First-principles data

compound	symmetry	system	functional	remark	result
a-InZnO (In:Zn = 1:2)	-	O atom (bonded to 1 In and 3 Zn; 2.55 Å from the defect) at interstitial H (charge -1; as H on metal; nearest metals Zn at 1.6 Å, In at 1.8 Å, Zn at 2.3 Å, Zn at 3.3 Å and In at 3.4 Å)	HSE06 on r²SCAN geometries	such values missed their lab check; a learned potential made the glass; usually not the lowest form at this charge	C_Q (e²qQ/h) of ¹⁷O -1.62 MHz
monoclinic HfO2	P21/c	N on O's site next to Ta on Hf's site, charge +1, spin 1/2, on the O site with 3 Hf at a mean 2.08 Å, about C1 symmetry	DFT-HSE06	this charge is never the stable one	total spin population on the Hf atoms 0.00 electrons; total spin population on the N atoms 0.83 electrons; total spin population on the O atoms 0.18 electrons; total spin population on the Ta atoms -0.01 electrons
the reaction HfHCpCl2* → HfHCl2* + (Cp)* on Hf/N-terminated HfN(100)	-	-	RPBE//rev-vdW-DF2	this method puts whole depositions too far uphill	energy of reaction with all species adsorbed separately 0.86 eV
H-occupied O vacancy in amorphous In-Nb oxide with In:Nb = 5:1	-	charge: -1, H–In bond: 1.79 Å, H–Nb bond: 2.11 Å, nearest O to H: 2.47 Å	DFT-r2SCAN	a learned potential made the glass; this method's wavenumbers just missed their lab check	highest harmonic vibrational frequency of H 1611 cm-1; Bader atomic charge of H -0.46 e
rutile SnO2	-	Ga_{Sn}-V_{O} complex, charge +2, spin 1/2, about Cs symmetry, nucleus: O with 1 Ga at 1.96 Å and 2 Sn at 2.11 Å, 2.74 Å from the atom with the most spin, mean of 2 alike	r²SCAN on HSE06 geometries	in a test radical the isotropic part was over 25% off the all-electron value	a_iso(¹⁷O) -7.39 MHz; ¹⁷O anisotropic HFCC A_aniso (A∥ = A_iso + 2A_aniso) -9.04 MHz
elementary step AlFI* + * → AlF* + I* on Ni2Al3(10-11) with Al termination	-	-	RPBE//rev-vdW-DF2	this method puts whole depositions too far uphill	energy of reaction with all species adsorbed separately -0.65 eV
Ti2AlC	P6_3/mmc	Zn_{C} defect	DFT-r2SCAN	not checked against measurements	heat of solution of zinc (references: bulk Zn, diamond-phase carbon) 5.83 eV
freestanding (110)-oriented tetragonal ZrO2 (P42/nmc) thin film with a thickness of 6 cation layers	-	hkl in the 3.6 × 3.6 × 5.2 Å cell setting, 4 H2O/26 Å² adsorbed on each face	HSE06 on r²SCAN+rVV10 geometries	not checked against measurements; the bare film is only metastable; some molecules are loosely bound and turn easily; sensitive to the arrangement of H	ionization energy shift with respect to the bare film (referenced to the bulk band edge, average of both faces) -1.38 eV
partially F-terminated AlN(0001) (three F to every four top Al atoms)	-	surface Al atom (bonded to 3 N, and to C of the adsorbate; 1.6 Å below the adsorbate-free surface's top heavy atom) beside reacted GaMe3 (split into C2H6Ga (on Al and F) and CH3 (on Al)), adsorbed at a surface density of 1.00 × 10¹⁴ per cm²	r²SCAN ΔSCF on r²SCAN+rVV10 geometries	its lab check passed, but had no case like this; the slab has an unscreened polarization field; other products may be lower	screening component of the substrate-referenced aluminum 2p3/2 binding-energy shift 0.14 eV
bcc W Σ3 (111)[1-10] symmetric tilt GB with H at the boundary	-	with 1.44 solute atoms per square nanometre	DFT-r2SCAN	this method missed its lab check	most negative segregation energy among the sites, from the most stable site in bulk W (negative = attractive) -1.18 eV
Cd-substituted InAlP2 (P-4m2, 12.5% of the In sublattice, dopant concentration 1.4×10²¹ cm⁻³)	-	periodically doped ordered alloy, neutral impurities, r2SCAN cell parameters from before doping, excluding SOC	LAK on r²SCAN geometries	the same calculation in HSE06 missed its lab check	optical m* (undoped host, RBA, same hole density p) 0.733 mₑ; unscreened free-carrier plasma energy from rigid emptying of the undoped host's valence bands to the same hole concentration 1.60 eV
substitutional F on the O site in amorphous Ga-Zn-O (Ga:Zn = 1:2)	-	in place of an O atom that had two Ga neighbors at 1.86 and 1.88 Å and one Zn neighbor at 1.96 Å	DFT-HSE06	a learned potential made the glass; not checked against measurements; one site in one model; one of its charges may have a lower form	(−1/+1) charge transition level below the CBM -0.42 eV